DFT results

Crystal & Symmetry & Method & Result \\
\hline
LiMnAs & P4/nmm & r2SCAN & electron effective mass for density of states calculations 1.24 m0; effective electron mass m$_{n}$* in the direction of lowest mass 0.62 m0; electron effective mass in the heaviest direction 0.83 m0; interband spacing to the next-higher band at the electron band edge 0.00 eV; hole DOS mass 2.27 m0; effective hole mass m$_{h}$* along the direction of smallest mass 0.67 m0 \\
BiInS$_{2}$Cl$_{2}$ & P2$_{1}$/m & r2SCAN & electron effective mass for density of states calculations 0.43 m0; smallest principal electron effective mass from r2SCAN 0.25 m0; electron effective mass in the heaviest direction 0.89 m0; interband spacing to the next-higher band at the electron band edge 0.64 eV; hole DOS mass 5.96 m0; effective hole mass m$_{h}$* along the direction of smallest mass 1.48 m0 \\